| Formula | System | Method | Remark | Result |
|---|---|---|---|---|
| Y on Hf's site in a stack of amorphous HfO2 between TiN(001) electrodes | 2.4 Å from the electrode's outer plane at interface 1, at a site bonded to 1 N + 5 O, 8.6×10¹³ per cm² | LAK | one site in one model | number of electrons transferred from the defect to the electrode (Bader) -0.36; Bader charge on Y 2.21 e |
| niobium on hafnium's site in a stack of monoclinic HfO$_{2}$(010) sandwiched between Mo(110) electrodes | 2.4 Å from the outermost electrode layer at interface 1, site with 1 Mo + 5 O nearest neighbours, areal density 9.4×10¹³ cm⁻² | LAK | one site in one model; includes another atom's leaving its site | number of electrons transferred from the defect to the electrode (Bader) -0.49; Bader charge on Nb 1.68 e |